Formula & Space group & Case & Theory & Theoretical electronic gap of the paramagnetic phase from dynamical mean-field theory applied to the frontier bands [eV] & m*/m$_{band}$ (DMFT on the frontier bands) & Sommerfeld coefficient γ per formula unit from DMFT on the frontier bands [mJ/(mol K²)] & Persistent local magnetic moment along one axis in the paramagnetic state (frontier-band DMFT) [Bohr magnetons] \\
\hline
Na3Nb2Se6 & P-31m & bands: r2scan, kelvin: 600 & r2SCAN+DMFT on the frontier bands at 600 K, paramagnetic & 0.0 & 1.4 & 25.6 & 0.4 \\